First-principles data

Formula  Symmetry  Method  Result
C$_{4}$H$_{9}$Br$_{2}$NO$_{2}$Pb$_{2}$  P$\bar{1}$, #2  r²SCAN+SOC  valence-band spin-splitting energy 0.00 meV; linear spin-splitting coefficient for holes 0.00 eV Å; spin-splitting energy ΔE (CB) 0.00 meV; conduction-band spin-splitting constant α 0.00 eV Å
Cs4GeTe6  P21/c  r²SCAN+SOC  valence-band spin-splitting energy 0.00 meV; linear spin-splitting coefficient for holes 0.00 eV Å; spin-splitting energy ΔE (CB) 0.00 meV; conduction-band spin-splitting constant α 0.00 eV Å
C$_{2}$H$_{2}$BF$_{3}$IN  P2$_{1}$/c, #14  r²SCAN+SOC  valence-band spin-splitting energy 0.00 meV; linear spin-splitting coefficient for holes 0.00 eV Å; spin-splitting energy ΔE (CB) 0.00 meV; conduction-band spin-splitting constant α 0.00 eV Å
InAl$_{11}$O$_{17}$  P6$_{3}$/mmc, #194  r²SCAN+SOC  valence-band spin-splitting energy 0.00 meV; linear spin-splitting coefficient for holes 0.00 eV Å; spin-splitting energy ΔE (CB) 0.00 meV; conduction-band spin-splitting constant α 0.00 eV Å
C2H12O4S  P21/c  r²SCAN+SOC  valence-band spin-splitting energy 0.00 meV; linear spin-splitting coefficient for holes 0.00 eV Å; spin-splitting energy ΔE (CB) 0.00 meV; conduction-band spin-splitting constant α 0.00 eV Å
SrBiO(AsO$_{4}$)  P$\bar{1}$, #2  r²SCAN+SOC  valence-band spin-splitting energy 0.00 meV; linear spin-splitting coefficient for holes 0.00 eV Å; spin-splitting energy ΔE (CB) 0.00 meV; conduction-band spin-splitting constant α 0.00 eV Å
SrZnAsI  R$\bar{3}$m, #166  r²SCAN+SOC  valence-band spin-splitting energy 0.00 meV; linear spin-splitting coefficient for holes 0.00 eV Å; spin-splitting energy ΔE (CB) 0.00 meV; conduction-band spin-splitting constant α 0.00 eV Å
Na2TaPN4  I-4  r²SCAN+SOC  valence-band spin-splitting energy 120 meV; spin-splitting energy ΔE (CB) 0.00 meV; conduction-band spin-splitting constant α 0.10 eV Å
RbSbP$_{2}$S$_{6}$  P2$_{1}$, #4  r²SCAN+SOC  valence-band spin-splitting energy 0.00 meV; linear spin-splitting coefficient for holes 0.07 eV Å; spin-splitting energy ΔE (CB) 33 meV; conduction-band spin-splitting constant α 0.21 eV Å
TlPb$_{2}$BrCl$_{4}$  C2/m, #12  r²SCAN+SOC  valence-band spin-splitting energy 0.00 meV; linear spin-splitting coefficient for holes 0.00 eV Å; spin-splitting energy ΔE (CB) 0.00 meV; conduction-band spin-splitting constant α 0.00 eV Å
C14H26CdN2O12  P-1  r²SCAN+SOC  valence-band spin-splitting energy 0.00 meV; linear spin-splitting coefficient for holes 0.00 eV Å; spin-splitting energy ΔE (CB) 0.00 meV; conduction-band spin-splitting constant α 0.00 eV Å
InGeS$_{3}$  P$\bar{3}$1m, #162  r²SCAN+SOC  valence-band spin-splitting energy 0.00 meV; linear spin-splitting coefficient for holes 0.00 eV Å; spin-splitting energy ΔE (CB) 0.00 meV; conduction-band spin-splitting constant α 0.00 eV Å